DFT results

Au₄In₃Sb [No. 47] by MACE-MPA-0 (machine-learned potential) -> volume 24 Å³ per atom
ZrTaNbMoS₈ [No. 25] by HSE06+D3(BJ) -> volume 19 Å³ per atom